Q: What does HSE06+D3 give for Cd3HgTe4 (I-42m)?
A: The magnetic moment per atom is 0.0 Bohr magnetons per atom.

Q: What does r2SCANh give for As16Cd4CrIn7Sn4 (I-4)?
A: The magnetic moment per atom is 0.1 Bohr magnetons per atom.

Task: estimate the PBEsol result for C2TaZr2 (C2/c).
Answer: magnetic moment per atom 0.0 Bohr magnetons per atom

Q: What does HSE06 give for BiLaO4 (C2/c)?
A: The magnetic moment per atom is 0.0 Bohr magnetons per atom.

Task: estimate the r2SCAN result for BLiS2 (I-42d).
Answer: magnetic moment per atom 0.0 Bohr magnetons per atom

Task: estimate the r2SCAN result for Ba4O16RuSn11 (P1).
Answer: magnetic moment per atom 0.0 Bohr magnetons per atom

Q: What does HSE06 give for O7Ta2Zn2 (C2/m)?
A: The magnetic moment per atom is 0.0 Bohr magnetons per atom.

Q: What does r2SCAN give for CeOSi (Cmcm)?
A: The magnetic moment per atom is 0.0 Bohr magnetons per atom.

Task: estimate the r2SCAN result for La2Pt4B (P21/m).
Answer: magnetic moment per atom 0.0 Bohr magnetons per atom

Task: estimate the HSE06 result for La7InTa8O8N16 (Cm).
Answer: magnetic moment per atom 0.0 Bohr magnetons per atom

Q: What does PBEsol give for S4Sc5Si (I4/m)?
A: The magnetic moment per atom is 0.0 Bohr magnetons per atom.

Q: What does r2SCAN give for InO4W (P2/c) (remark: the magnetic order is undecided)?
A: The magnetic moment per atom is 0.0 Bohr magnetons per atom.